ordered Ca2CuSb0.5As0.5Bi (Cm) by DFT-r2SCAN -> average first-shell bond length around the Cu site 2.858 Å